Computed values

HfO2 (Pca21), Ti on Hf's site next to a vacancy of O, charge -2, spin 1, on the O site with 4 Hf at a mean 2.18 Å, about C1 symmetry, nucleus: Hf with 6 O at 2.06 to 2.22 Å, 3.21 Å from the atom with the most spin / r2SCAN on HSE06 geometries (remark: the electron may be partly the host's own) / ∫(ρ↑ − ρ↓) dV over the atom's Voronoi cell 0.042 electrons